Computed values

With DFT (r2SCAN), we obtain for Hg3ZnTe4 (Pm, monoclinic) an atomic volume of 33.7 Å³ per atom.